Computed values

| crystal | case | theory | remark | result |
|---|---|---|---|---|
| α-cristobalite SiO2(101) surface with a single-silanol density of 4.9 nm⁻² | reaction O-H* + Hf(NEt2)4 → O-Hf(NEt2)3* + HNEt2 (first ligand exchange), 1.63 nm² cell | r2SCAN+rVV10 | not checked against measurements; includes a rearrangement after desorption; other bonds change too | product desorption energy -0.46 eV |
| (2×1) Si(100) with F on every dimer atom, one each | etch step (*Si)2(*SiF)Si• + ClF3(g) → (*Si)2(*SiF)SiF + ClF2(g) (the dangling bond taking F from ClF3), 1.18 nm² cell | rev-vdW-DF2//r2SCAN+rVV10 | not checked against measurements; a structure isn't fully relaxed; its electronic state is in doubt; other bonds change too | E_des of the gaseous product 1.93 eV |